- LiHfPtTl (space group F-43m): r2SCAN mean electron effective mass 1.17 electron masses
- trigonal Sr2CdI6 (space group #162): r²SCAN+D4 (remark: doubtful) mean electron effective mass 0.49 electron masses
- orthorhombic InAl2NP2 (space group #44): r2SCAN mean electron effective mass 0.19 electron masses
- rhombohedral Sb2S2Se (space group #166): LDA (VWN) mean electron effective mass 0.18 electron masses